Simulation summary

Compound & Theory & Remark & Result \\
\hline
Ta adatom on a free-standing 1T-SnS$_{2}$ monolayer containing a single top-layer S vacancy & HSE06+rVV10 on r2SCAN+rVV10 geometries & not checked against measurements; may not be converged; a trap on the path costs more to leave & E$_{a}$ for penetration of the sheet from above, from the landing site 0.40 eV; penetration barrier from below, relative to the landing site 2.81 eV \\
one Ti atom on a free-standing 1H-WSe$_{2}$ sheet with a WSe3 vacancy complex cut from the top side, three Se neighbours of the missing W being absent & HSE06+rVV10 on r2SCAN+rVV10 geometries & not checked against measurements; assumes that the spin changes freely; leaving the opening costs more & E$_{a}$ for penetration of the sheet from above, from the landing site 0.12 eV; penetration barrier from below, relative to the landing site 0.00 eV \\
Ir (single atom) / free-standing pristine 1L 1T-HfSe$_{2}$ & rev-vdW-DF2 on r2SCAN+rVV10 geometries & not checked against measurements & energy barrier for passing through the monolayer from the landing site 1.03 eV \\
isolated W atom on suspended pristine graphene & RPBE on r2SCAN+rVV10 geometries & not checked against measurements; assumes that the spin changes freely & energy barrier for passing through the monolayer from the landing site 5.22 eV \\
one Ru atom on free-standing graphene with a divacancy whose 4 rim atoms are replaced by O & r2SCAN+rVV10 & not checked against measurements; the atom falls into the opening, which then holds it; a hop in from further out wasn't calculated; leaving the opening costs more & energy barrier for passing through the monolayer from the landing site 0.00 eV \\
one Rh atom on free-standing graphene with a 21.8° tilt boundary of pentagons and heptagons & RPBE on r2SCAN+rVV10 geometries & not checked against measurements & energy barrier for passing through the monolayer from the landing site 4.89 eV \\
one Fe atom on suspended single-layer 1H-WSe$_{2}$ with two adjacent Se2 double vacancies, each an empty column & r2SCAN+rVV10 & not checked against measurements; assumes that the spin changes freely; leaving the opening costs more & energy barrier for passing through the monolayer from the landing site 1.15 eV \\
individual Mg atom on a free-standing 1H-WSe$_{2}$ monolayer in which O occupies one Se site of the upper Se plane & RPBE on r2SCAN+rVV10 geometries & not checked against measurements & E$_{a}$ for penetration of the sheet from above, from the landing site 4.54 eV; penetration barrier from below, relative to the landing site 4.17 eV \\
single Au atom on freestanding 1H-WS$_{2}$ monolayer with an S divacancy formed by removing the top and bottom S atoms of one column & rev-vdW-DF2 on r2SCAN+rVV10 geometries & not checked against measurements & energy barrier for passing through the monolayer from the landing site 4.13 eV \\
one Hf atom on a free-standing trigonal-prismatic (1H) NbS$_{2}$ monolayer missing one S atom from its upper face & RPBE on rev-vdW-DF2 geometries & not checked against measurements & E$_{a}$ for penetration of the sheet from above, from the landing site 1.79 eV; penetration barrier from below, relative to the landing site 1.97 eV \\
one In atom on a free-standing 1H-MoS$_{2}$ sheet with an isolated Mo vacancy & HSE06+rVV10 on r2SCAN+rVV10 geometries & not checked against measurements; a trap on the path costs more to leave; leaving the opening costs more; this method shows no barrier at that structure & energy barrier for passing through the monolayer from the landing site -0.01 eV \\
one Sn atom on unsupported monolayer h-BN with a hole formed by removing one N and its three neighbours, its 6 rim atoms each bonded to one H & RPBE on r2SCAN+rVV10 geometries & not checked against measurements; assumes that the spin changes freely & energy barrier for passing through the monolayer from the landing site 2.03 eV \\
single Ir atom on freestanding h-BN monolayer with a 21.8° tilt grain boundary of pentagon-heptagon (5-7) pairs containing N-N bonds & HSE06+rVV10 on r2SCAN+rVV10 geometries & not checked against measurements; a trap on the path costs more to leave; from below, a trap on the path costs more to leave; the highest hop lies on one face, not in the crossing & E$_{a}$ for penetration of the sheet from above, from the landing site 1.36 eV; penetration barrier from below, relative to the landing site 1.63 eV \\
one silver atom on an unsupported, defect-free monolayer of 1H-MoS$_{2}$ & r2SCAN+rVV10 & not checked against measurements & energy barrier for passing through the monolayer from the landing site 6.35 eV \\
one Nb atom on free-standing monolayer 1H-MoS2 with a 21.8° tilt boundary of pentagons and heptagons, with Mo-Mo bonds & r2SCAN+rVV10 & not checked against measurements; leaving the opening costs more & energy barrier for passing through the monolayer from the landing site 1.14 eV \\
one Mg atom on free-standing monolayer h-BN with a divacancy & rev-vdW-DF2 on r2SCAN+rVV10 geometries & not checked against measurements; leaving the opening costs more & energy barrier for passing through the monolayer from the landing site 0.25 eV \\